First-principles data

crystal & space group & case & theory & remark & isotropic ³³S hyperfine coupling a [MHz] & axial ³³S hyperfine coupling b (A∥ = a + 2b) [MHz] \\
\hline
monoclinic HfO2 & P21/c & S on O's site next to Si on Hf's site, charge -1, spin 1/2, on the O site with 4 Hf at a mean 2.20 Å, about C1 symmetry, nucleus: S with 1 Si at 2.26 Å and 3 Hf at 2.46 to 2.50 Å, part of the defect, 2.26 Å from the atom with the most spin & PBEsol on HSE06 geometries & this charge is never the stable one; the isotropic part lacks core polarization & 101 & 4.79 \\